First-principles data

Within r2SCAN+rVV10 with HSE06 band edges, a W0.5Mo0.5Te2/InSe van der Waals heterostructure is found to have a CBO (W0.5Mo0.5Te2 − InSe) of 0.390 eV.
CoSi2(111) on top of NaNO3(0001) was studied in r2SCAN+rVV10 with HSE06 band edges (remark: this method failed a lab check: a barrier's change between two metals on one substrate), where its n-type SBH equals 1.55 eV and its p-type SBH equals 3.58 eV.
Within HSE06 + spin-orbit coupling, AlAs0.8125P0.1875/Al0.3125Ga0.6875As on GaAs(001) is found to have a CBO (Al0.3125Ga0.6875As − AlAs0.8125P0.1875) of 0.232 eV, a VBO (AlAs0.8125P0.1875 − Al0.3125Ga0.6875As) of -0.474 eV, a computed energy gap of AlAs0.8125P0.1875 of 1.959 eV and a computed energy gap of Al0.3125Ga0.6875As of 1.718 eV.
GdSi on GaAs(100) was studied in r2SCAN with HSE06 band edges (remark: this method failed a lab check: a barrier's change between two contacts on one III–V crystal; this method failed a lab check: a barrier's change between two nitrides or other such compounds on Si or Ge; 4f levels left out), where its n-type SBH equals 0.46 eV and its p-type SBH equals 0.77 eV.
a Pd(001)/YVO4(100) stack was studied in r2SCAN+rVV10 (remark: this method failed a lab check: a work of adhesion's change between two substrates), where its work of interfacial separation per unit area equals 0.95 J m⁻², its interfacial work of adhesion (bounded above by 2γ of the metal) equals 0.95 J m⁻² and its contact angle θ equals 123 degrees.
Within r2SCAN with hybrid band edges, amorphous MgZrO3 on Ge (remark: a learned potential made the glass; this method failed its lab check) is found to have an electron tunneling barrier of 2.514 eV and a hole tunneling barrier of 2.831 eV.
tetragonal PbTiO3(210) grown on LiO(10-10) was studied in r2SCAN+rVV10 with HSE06 band edges, where its VBO (PbTiO3 − LiO) equals 1.03 eV and its CBO (PbTiO3 − LiO) equals -0.47 eV.
Ga substituting for Si at the C54-TiSi2(311)/Si(111) interface (1.3×10¹⁴ per cm²) was studied in r²SCAN (remark: the contact is strongly strained; the reference site may not be converged; an idealized interface; this method failed its lab check), where its E(impurity at interface) − E(impurity in bulk Si) equals -1.14 eV, its dopant energy at the interface minus that in bulk C54-TiSi2 equals -0.74 eV and its ΔE(Si → C54-TiSi2) for the dopant, bulk to bulk equals -0.40 eV.
HfN on GaAs(110) was studied in r²SCAN, where its interface energy E_int equals 1.24 J m⁻².
Within r2SCAN+rVV10 with HSE06 band edges, P6422 TaSi2(10-10) on Cc Cu2SiSe3(010) (remark: this method failed a lab check: a barrier's change between two metals on one substrate) is found to have an n-type SBH of 0.84 eV and a p-type SBH of 0.58 eV.
Within r2SCAN+rVV10 with HSE06 band edges, Co(0001) on SnO2-ended BaSnO3(001) (cubic perovskite structure) is found to have an n-type SBH of -0.14 eV.
Within r2SCAN+rVV10 with HSE06 band edges, VFeSb(110) grown on PbZrO3(001) is found to have a VBO (VFeSb − PbZrO3) of 2.44 eV and a CBO (VFeSb − PbZrO3) of 0.35 eV.
Within r2SCAN+rVV10 with HSE06 band edges, C2/c Ta2O5(110) on Fm-3m BaO(100) is found to have a VBO (Ta2O5 − BaO) of -0.92 eV and a CBO (Ta2O5 − BaO) of 0.54 eV.
Cr3Si on Si(100), with Al segregation was studied in r2SCAN with HSE06 band edges (remark: this method failed its lab check), where its n-type SBH equals 0.58 eV and its p-type SBH equals 0.54 eV.
AlGaN2(010) grown on hexagonal Co(10-11) was studied in r2SCAN+rVV10 (remark: an idealized interface; this method failed its lab check), where its inverse interface capacitance 1/Ci (ions frozen) equals -1.4 m²/F and its EOT increase with ions held fixed equals -0.5 angstrom.
Within r²SCAN, HfMg on amorphous HfO2 (remark: a learned potential made the glass; this method failed a lab check: effective work function on HfO₂) is found to have an effective metal work function of 3.316 eV.
Within r2SCAN+rVV10 with HSE06 band edges, cubic SrZrO3(110) grown on SnSe(100) (Pnma) is found to have a VBO (SrZrO3 − SnSe) of -2.76 eV and a CBO (SrZrO3 − SnSe) of 1.11 eV.
Within r2SCAN+rVV10 with HSE06 band edges, Nb5Se4(100) on top of Sb2S3(100) (remark: this method failed a lab check: a barrier's change between two metals on one substrate) is found to have an n-type SBH of 0.60 eV and a p-type SBH of 1.18 eV.
Al0.125Ga0.875As0.8125P0.1875/AlP on GaP(001) was studied in HSE06 + spin-orbit coupling, where its CBO (AlP − Al0.125Ga0.875As0.8125P0.1875) equals -0.564 eV, its VBO (Al0.125Ga0.875As0.8125P0.1875 − AlP) equals 1.140 eV, its computed energy gap of Al0.125Ga0.875As0.8125P0.1875 equals 1.628 eV and its computed energy gap of AlP equals 2.204 eV.
Within r2SCAN+rVV10 with HSE06 band edges, a W0.75Mo0.25Se2/HfS2 van der Waals heterostructure (remark: this method failed a lab check: barrier for holes) is found to have a VBO (HfS2 − W0.75Mo0.25Se2) of -1.493 eV.
Within r2SCAN+rVV10, bilayer PtTeSe is found to have a kn of 65.6 GPa/nm, a tangential interface stiffness (Kt) of 62.5 GPa/nm and a vertical separation Δz from the lower layer's top atom to the upper layer's bottom atom of 2.543 angstrom.
Within HSE, Cl in an interstitial site at the interface between MoSi2(001) and the Si(110) substrate (1.59×10¹⁴ per cm²) (remark: another sort of site lies lower; the contact is strongly strained; a lone dopant may differ; an idealized interface; the same calculation in r2SCAN failed its lab check) is found to have an E(impurity at interface) − E(impurity in bulk Si) of -2.19 eV, a segregation energy E_seg from the MoSi2 interior of -6.98 eV and a site energy inside MoSi2 with respect to that inside Si of 4.79 eV.
Sb2S3(100) grown on Sb2Se3(100) was studied in r2SCAN+rVV10 with HSE06 band edges, where its VBO (Sb2S3 − Sb2Se3) equals -0.27 eV and its CBO (Sb2S3 − Sb2Se3) equals 0.17 eV.
Within HSE06 + spin-orbit coupling, the Cd0.0625Mg0.9375Se0.9375Te0.0625/InP heterojunction, (110) orientation, at the in-plane lattice constant of InP (remark: this method failed a lab check: barrier for electrons) is found to have a CBO (InP − Cd0.0625Mg0.9375Se0.9375Te0.0625) of -0.646 eV.
crystalline ZrAlN2/ZrO2, with 4.5 O/nm² at the interface was studied in r²SCAN (remark: a learned potential made the glass; this method failed its lab check), where its effective metal work function equals 3.597 eV.
Within r2SCAN+rVV10 with HSE06 band edges, a NiAl(110)/LiYF4(112) stack is found to have an n-type SBH of 3.87 eV.
Within r2SCAN+rVV10, ScPd3(110) grown on K3Sb(10-10) is found to have a shortest interfacial contact distance of 2.64 angstrom and a potential step due to the interface dipole of 2.81 eV.
AuGa2 on In2AsP(001) was studied in r²SCAN, where its interface energy E_int equals 0.49 J m⁻².
Within r2SCAN+rVV10, 1L GeS/TiC(100) (remark: the sheet didn't stay whole) is found to have a rigid work of separation of 1.316 J m⁻², a sheet-to-surface distance of 2.439 angstrom, a work function Φ of the contact of 4.684 eV and a vacuum level shift on adding the 2D layer of 0.556 eV.
Within r2SCAN+rVV10, a K(110)/ReB2(10−10) stack is found to have a work of interfacial separation per unit area of 1.43 J m⁻², an interfacial work of adhesion (bounded above by 2γ of the metal) of 0.26 J m⁻², a contact angle θ of 0 degrees and a separation between the metal and substrate slabs of 2.66 angstrom.
Within r²SCAN, Ga replacing Ge or Si at the interface of SiO2 grown on Si0.75Ge0.25(001) (1.66×10¹⁴ per cm²) (remark: a nearly equal site gives another shift; energies inside the insulator are largely the cost of charging the slab; an idealized interface; this method failed its lab check) is found to have an E_rel (Ge site, Si0.75Ge0.25 interior, main interface site = 0) of 0.08 eV, an E_rel (Si site, Si0.75Ge0.25 interior, main interface site = 0) of 0.06 eV, an energy at the Si site in the sixth atomic layer of Si0.75Ge0.25 relative to the main interface site of 0.04 eV, an E_rel (replacing Si, Si0.75Ge0.25 atomic layer 3, ref. main interface site) of 0.00 eV, an E_rel (replacing Ge, Si0.75Ge0.25 atomic layer 3, ref. main interface site) of 0.02 eV and an energy for Si-site substitution in the second Si0.75Ge0.25 atomic layer with respect to the main interfacial site of 0.03 eV.
Pb2O3(100) grown on PbTe(110) was studied in r2SCAN+rVV10, where its interface separation energy equals 0.44 J m⁻², its shortest interfacial contact distance equals 2.32 angstrom and its potential step due to the interface dipole equals -0.64 eV.